Simulation summary

- tetragonal intermetallic La5Cu2Ga3Al15 (I4mm): r2SCAN unscreened intraband plasma energy 2.53 eV, lowest principal unscreened plasma frequency 2.26 eV, energy of the lowest plasmon mode 13.63 eV, plasmonic quality factor −ε_1/ε_2 at 633 nm 0.22, total solar absorptance of an opaque surface 37 %, VLT (10 nm film) 19 %
- hexagonal intermetallic Mg14NiSn (P-6m2): r2SCAN unscreened intraband plasma energy 4.54 eV, lowest principal unscreened plasma frequency 4.47 eV, energy of the lowest plasmon mode 11.62 eV, plasmonic quality factor −ε_1/ε_2 at 633 nm 1.3, total solar absorptance of an opaque surface 18 %, VLT (10 nm film) 16 %